DFT results

## a free-standing (101) film of 8 cation layers cut from non-polar orthorhombic (Pbcn) Hf0.5Zr0.5O2, indexed on a 4.9 × 5.7 × 5.2 Å cell, Hf and Zr in alternate planes, with 3 H2O taken up on each face per 41 Å² cell
r²SCAN+rVV10 results
remark: not checked against measurements
spacing between cation layers 1 and 2 (counted from the surface, mean of both faces): 1.853 Å
spacing between cation layers 2 and 3 (counted from the surface, mean of both faces): 1.768 Å
spacing between cation layers 3 and 4 (counted from the surface, mean of both faces): 1.808 Å
spacing between cation layers 4 and 5 (counted from the surface, mean of both faces): 1.783 Å